Computed values

BLYP predicts that SrCoO6I (space group P312, no. 149) has an energy of formation of -1.12 eV per atom. GGA-PBEsol gives MgYNi2Ga2 (space group P-3m1, no. 164) an energy of formation of -0.51 eV per atom. r2SCAN-L predicts that ZrRuCoSi2 (space group I-4m2, no. 119) has a volume of 14.5 Å³ per atom. r²SCAN predicts that Y6C3Se2S (space group C2/m, no. 12) has a shortest distance from Se to its first shell of neighbours of 2.898 Å and a longest distance from Se to its first shell of neighbours of 2.905 Å. r²SCAN gives AuSb (space group Fm-3m, no. 225) an electrons' mean free path at 300 K of 6.636 nm. GGA-PBEsol predicts that La3LuS6 (space group P3m1, no. 156) has an elastic Debye temperature of 217.8 K. r2SCAN+SOC predicts that BaAg2GeS2Te2 (space group C2, no. 5) has a hole mass (harmonic mean over directions) of 0.593 m_e. HISS predicts that MgZr2Rh (space group P4mm) has a volume of 19.6 Å³ per atom.